DFT results

DFT-HSE06 gives As<sub>2</sub>Bi<sub>2</sub>S<sub>7</sub>Sn in No. 8 (remark: doubtful: it includes the strain energy of another functional's geometry) an enthalpy of mixing ΔH<sub>mix</sub> from the Cm end members SnBi<sub>4</sub>S<sub>7</sub> and SnAs<sub>4</sub>S<sub>7</sub> of 5.564 meV atom⁻¹.